Computed values

Calculations on Pd3Sn4 (space group #12) with MS-B86bl yield a computed bandgap energy of 0.00 eV.

Calculations on La2Ir4GeSi3 (space group P-4m2) (-2.4% biaxial strain in the (001) plane) with r2SCAN yield a computed bandgap energy of 0.00 eV.

With GW (G₀W₀@HSE06), we obtain for Ag2O3 (space group #43) ((100)-plane biaxial strain: -2%) a computed bandgap energy of 1.87 eV.

Calculations on Al2Te3 (space group #109) (ε = +3.6% along [110], all other strain components zero) with SG4 yield a computed bandgap energy of 1.60 eV. Experimentally, unstrained Al2Te3 (phase not stated) has a band gap of 2.5 eV.

Calculations on γ-TiCu (space group #129) (+0.75% shear deformation between [110] and [001]) with HSE06 yield a computed bandgap energy of 0.00 eV.

Calculations on Cu3In2Bi (space group Amm2) (at 2.5 GPa) with PBEsol yield a computed bandgap energy of 0.00 eV.

Calculations on In2Ga2PSb3 (space group P3m1) (at 4 GPa) with r²SCAN0 (remark: doubtful) yield a computed bandgap energy of 0.47 eV.

Calculations on MoZn (space group #139) ((100)-plane biaxial strain: -1%) with HSE06 yield a computed bandgap energy of 0.00 eV.